Ca4AsSbO [I4mm] (+1.6% biaxial strain in the (100) plane, other dimensions held) was studied in LDA, where its energy relative to the unstrained cell equals 4.977 meV/atom and its mean in-plane stress, positive in tension equals 2.091 GPa.
Within SG4, GaAlAsSb [Pmm2] (-2.4% biaxial strain in the (001) plane, other dimensions held) is found to have an energy relative to the unstrained cell of 13.88 meV/atom and a mean in-plane stress, positive in tension of -3.722 GPa.
Within PET-MAD-S 1.6 (machine-learned potential), Cs₂GeP₂ [Ibam] (ε_biax = -3.6% in the (100) plane) is found to have an energy relative to the unstrained cell of 16.12 meV/atom and a mean in-plane stress, positive in tension of -2.157 GPa.
Within PET-OMat-S (machine-learned potential), Cu3VS3Se [R3m] (+1.5% uniaxial strain along [11-20], other dimensions held) is found to have an energy relative to the unstrained cell of 0.999 meV/atom and a uniaxial stress, positive in tension of 1.068 GPa.